First-principles data

Within r2SCAN's bands fitted to HSE06's (with spin-orbit coupling), InGaAl2Sb4 (space group I-4) (temperature: 900, bands: hse06, carriers: electrons, doping: 19) is found to have a band gap of the bands used, in HSE06 with spin-orbit coupling of 1.10 eV.

Sb2TeS2 (space group R3m) (temperature: 900, bands: hse06, carriers: holes, doping: 19) was studied in r2SCAN's bands fitted to HSE06's (with spin-orbit coupling), where its band gap of the bands used, in HSE06 with spin-orbit coupling equals 0.70 eV.

Within r2SCAN's bands fitted to HSE06's (with spin-orbit coupling), RbGaSb4 (space group Pnma) (temperature: 600, bands: hse06, carriers: electrons, doping: 19) is found to have a band gap of the bands used, in HSE06 with spin-orbit coupling of 0.79 eV.

Cd2AuGaTe4 (space group I-42m) (temperature: 300, bands: hse06, carriers: electrons, doping: 19) was studied in r2SCAN's bands fitted to HSE06's (with spin-orbit coupling), where its band gap of the bands used, in HSE06 with spin-orbit coupling equals 0.69 eV.

Within r2SCAN's bands fitted to HSE06's (with spin-orbit coupling), CuAgAsP3 (space group P21/c) is found to have a band gap of the bands used, in HSE06 with spin-orbit coupling of 1.01 eV.

Au3TaTe4 (space group P-43m) (temperature: 300, bands: hse06, carriers: holes, doping: 19) was studied in r2SCAN's bands fitted to HSE06's (with spin-orbit coupling), where its band gap of the bands used, in HSE06 with spin-orbit coupling equals 1.66 eV.

α-tin monosulfide (space group Pnma) (temperature: 600, bands: hse06, carriers: holes, doping: 19) was studied in r2SCAN's bands fitted to HSE06's (with spin-orbit coupling), where its band gap of the bands used, in HSE06 with spin-orbit coupling equals 1.16 eV.

Within r2SCAN's bands fitted to HSE06's (with spin-orbit coupling), rock-salt magnesium telluride (temperature: 600, bands: hse06, carriers: electrons, doping: 19) is found to have a band gap of the bands used, in HSE06 with spin-orbit coupling of 0.77 eV.

Se11S (space group C2) was studied in r2SCAN's bands fitted to HSE06's (with spin-orbit coupling), where its band gap of the bands used, in HSE06 with spin-orbit coupling equals 1.63 eV.

Within r2SCAN's bands fitted to HSE06's (with spin-orbit coupling), SnGeS2 (space group P21/m) is found to have a band gap of the bands used, in HSE06 with spin-orbit coupling of 1.46 eV.

Within r2SCAN's bands fitted to HSE06's (with spin-orbit coupling), Ba3AlN3 (space group P21/c) (temperature: 900, bands: hse06, carriers: electrons, doping: 19) is found to have a band gap of the bands used, in HSE06 with spin-orbit coupling of 2.14 eV.

Within r2SCAN's bands fitted to HSE06's (with spin-orbit coupling), Hg2Se5 (space group C2) (temperature: 600, bands: hse06, carriers: electrons, doping: 19) is found to have a band gap of the bands used, in HSE06 with spin-orbit coupling of 1.67 eV.